compound, space group, method, shortest distance from C to its first shell of neighbours [Å], longest distance from C to its first shell of neighbours [Å]
monoclinic Nb2Ta3C5, C2/m, PBE, 2.223, 2.261